compound & space group & case & theory & remark & average electron effective mass [mₑ] \\
\hline
Sr$_{2}$MgPb$_{2}$O$_{7}$ & P-42$_{1}$m, no. 113 & - & PBE+D3(BJ) & - & 0.38 \\
orthorhombic GeS & Pnma, no. 62 & biaxially strained by +2.4% in the (100) plane, cell otherwise fixed & GLLB-SC & doubtful & 0.70 \\
ordered W$_{0.5}$Mo$_{0.5}$O$_{3}$ & Amm2, no. 38 & - & DFT (LDA) & doubtful & 0.36 \\
TiSi5C6 & P3m1 & - & GLLB-SC & - & 0.64 \\
Al$_{3}$As$_{2}$Sb & P3m1, no. 156 & - & DFT (r2SCAN) & - & 0.34 \\
sulvanite Cu$_{3}$NbS$_{4}$ & - & uniaxial [001] strain of +1% & DFT (PBEsol) & - & 1.18 \\
BaFe$_{2}$TiO$_{6}$ & R3, no. 146 & uniaxial [0001] strain of +2% & DFT (r2SCAN) & doubtful & 4.67 \\
BaSrZr$_{2}$O$_{6}$ & Fm-3m, no. 225 & at a pressure of 16 GPa & TPSS & - & 0.46 \\
ordered InCl$_{0.75}$Br$_{0.25}$ & P4/mmm, no. 123 & - & DFT (PBE) & doubtful & 0.15 \\
Rb$_{2}$CaH$_{2}$Cl$_{2}$ & P4/mmm, no. 123 & using the K$_{2}$CaH$_{2}$Cl$_{2}$ cell parameters & DFT (LDA) & - & 0.79 \\
ScCu$_{4}$In$_{3}$O$_{8}$ & C2/m, no. 12 & +0.8% isotropic strain within the (001) plane & DFT (PBE) & - & 0.51 \\
W2S3Te & Pmc21 & -3.6% uniaxial strain along [100] & DFT (LDA) & doubtful & 0.46 \\